First-principles data

Task: estimate the PET-OMat, by classical dynamics at 300 K result for orthorhombic cobaltosic oxide (Cmmm) (temperature: 1200).
Answer: linear thermal expansion at 300 K in dynamics under a universal potential 10.5 10⁻⁶/K

Q: What does r2SCAN+U+rVV10 give for cubic Mg3NiO4 (Pm-3m)?
A: The net moment is 0.00 μB per atom.

Task: estimate the PBE+U result for FeCr2O7 (C2) (element: Li).
Answer: mean binding energy of Li in the voids 3.49 eV per atom, mean voltage on filling with Li 3.49 V and swelling on filling with Li -4.6 %

Q: What does HSE06+D3 give for ZnAl2S4 (Fd-3m)?
A: The net moment is 0.00 μB per atom.

Q: What does r²SCAN give for monoclinic Ba2CuTeO6 (C2/m)?
A: The calculated least direct gap is 1.10 eV.

Q: What does r²SCAN give for monoclinic CaFe2Ge2 (C2/m)?
A: The energy of formation is -0.30 eV per atom.

Q: What does r2SCAN+U give for monoclinic CaVSiO5 (Cc)?
A: The net moment is 0.00 μB per atom.

Task: estimate the r2SCAN+U result for V2O3F4 (P1).
Answer: net moment 0.00 μB per atom

Task: estimate the HSE06 result for cubic TlBa2IO6 (Fm-3m).
Answer: calculated band gap 2.08 eV

Q: What does PBE give for hexagonal Al3B5C (P-62m)?
A: The shear modulus is 85 GPa and the Young's modulus is 217 GPa.

Q: What does HSE06 give for K2NaAlF6 (Fm-3m)?
A: The calculated least direct gap is 9.65 eV.

Q: What does r²SCAN give for orthorhombic Ce2Ir3Si5 (Ibam)?
A: The largest atomic moment is 0.65 μB, the magnetisation is 0.00 T, the size of the spin polarisation at Fermi level is 0.0 % and the lead of parallel spins over the best other order is -14 meV per magnetic atom.

Task: estimate the PBE result for orthorhombic Cs2AgTaTe4 (Fddd).
Answer: volume 43.5 Å³ per atom

Q: What does r²SCAN give for RbBiTe2 (R-3m)?
A: The volume is 39.2 Å³ per atom.

Task: estimate the r2SCAN+rVV10 result for trigonal AgCoP2Se6 (P-31c).
Answer: density 5.15 g/cm³, energy above competing phases 31 meV/atom and cohesive energy 3.33 eV/atom

Task: estimate the PBE0 result for tetragonal Li4BaTe3 (P4/mmm).
Answer: band gap by PBE0 2.86 eV

Task: estimate the r2SCAN+U result for tetragonal CsFe2O4 (I-4).
Answer: net moment 0.14 μB per atom

Q: What does HSE06 give for monoclinic aluminium orthoborate (C2/c)?
A: The net moment is 0.00 μB per atom.

Task: estimate the HSE06 result for monoclinic Rb2ZrSnS4 (C2/c).
Answer: calculated least direct gap 2.19 eV

Task: estimate the r²SCAN result for orthorhombic aluminium oxide hydroxide (Pmn2_1).
Answer: density 3.53 g/cm³, energy above competing phases 26 meV/atom and cohesive energy 5.37 eV/atom
Experimentally, it has a density of 3.533 g/cm³ (δ).

Task: estimate the HSEsol result for hexagonal Rb2Se2 (P-62m).
Answer: volume 37.3 Å³ per atom

Task: estimate the r2SCAN+U+rVV10 result for monoclinic manganese(III) orthophosphate (C2/c).
Answer: calculated least direct gap 1.31 eV

Task: estimate the r²SCAN result for triclinic PdPtBr4 (P-1).
Answer: energy of formation -0.37 eV per atom

Task: estimate the DD-r2SCANH with spin-orbit coupling result for orthorhombic BaAu2SnS4 (C222_1).
Answer: calculated band gap 1.80 eV